First-principles data

| Formula | System | Theory | Remark | Result |
|---|---|---|---|---|
| Ge-Si bond breaking by HF₂⁻(aq) in SiGe modeled as a Ge(SiH₃)₂(OH)-SiH₃ cluster | direct reaction in 1 M etchant without forming an adduct, 3 extra explicit solvent waters | ωB97M-V/SMD//B3LYP-D4 | this method missed its lab check; a structure keeps a stray imaginary mode | electronic energy of the transition state relative to the separated reactants (Ge-F forms, Ge-Si breaks and 2 H transfers) 88.5 kJ/mol |
| parallel bilayer of PtSe2 on HfSe2 midway between AbC AbC and AbC BcA stacking | site letters run upward, cations lowercase and anions uppercase, layers constrained to equal in-plane lattice constants | optB86b-vdW | not checked against measurements; sensitive to the choice of valence shells | energy relative to AbC AbC stacking 34.24 meV per unit cell; interlayer spacing between the facing atomic planes 3.136 Å |